Simulation summary

GW (G₀W₀@PBE) predicts that Rb₂Li₂HfSe₄ (rubidium lithium hafnium selenide) in C222 has a calculated energy gap of 4.02 eV.
r2SCAN gives Mg5Y in P4/mmm a ΔE_f of -0.05 eV atom⁻¹.